{"formula": "reaction Ru(cyclo[C(CHCH3)CHCHCHCH])(dmpd)* → Ru(dmpd)* + cyclo[C(CHCH3)CHCHCHCH]* on Ru(10-11)", "case": "dmpd: 2,4-dimethylpentadienyl", "xc": "rev-vdW-DF2", "remark": "this method puts whole depositions too far uphill; close to its periodic image, so may depend on the cell's size", "reaction energy for separately adsorbed reactants and products [eV]": -1.03}
{"formula": "dissociation of surface-bound cyclo[CH(SiH2)CHCHCHCH] into cyclo[CH(SiH)CHCHCHCH]* and H* on NiSi2(111) terminated by Si", "xc": "RPBE//rev-vdW-DF2", "remark": "not checked against measurements", "reaction energy for separately adsorbed reactants and products [eV]": -0.03}
{"formula": "bare Cu(100)", "case": "reaction MoF6 → MoF5* + F*, 1.01 nm² cell", "xc": "r2SCAN+rVV10", "remark": "not checked against measurements", "reaction energy with the products still adsorbed, referenced to the separated reactants [eV]": -1.59}
{"formula": "Ti(C2H5)Br3(a) → Ti(C2H4)Br3(a) + H(a) on the Al-terminated (110) face of Al3Ti", "xc": "optB88-vdW//rev-vdW-DF2", "remark": "this method puts whole depositions too far uphill", "reaction energy for separately adsorbed reactants and products [eV]": 0.37}